Calculated properties

Q: What does r2SCAN+SOC give for TaP (tantalum phosphide) (I41md)?
A: The volume is 15.8 Å³/atom.

Q: What does revPBE+D3(BJ) give for Li3SeS2 (P4/mmm) (at a pressure of 10 GPa)?
A: The computed band gap is 0.00 eV.

Task: estimate the GGA-PBE result for GaAlBN3 (P3m1).
Answer: hole mass (harmonic mean over directions) 0.787 m_e

Q: What does PBE+D3(BJ) give for Ga5Al3Se8 (P3m1) (+2% isotropic strain within the (0001) plane)?
A: The strain normal to the (0001) plane is -1.168 %.